Calculated properties

compound  space group  case  functional  remark  work function [eV]
LaRuFeP2  I-4m2, #119  (100) face, 7.8 Å film  HSE06  -  4.19
NbRh8  I4/mmm, #139  (001) face, 3.8 Å film  HSE12s  -  4.87
TiMnIrZn  F-43m  (110) surface, 4.2 Å film  LDA  doubtful  4.42
Sr2IrAuIn4  Amm2, #38  (010) face, 11.2 Å film  BEEF-vdW  -  3.72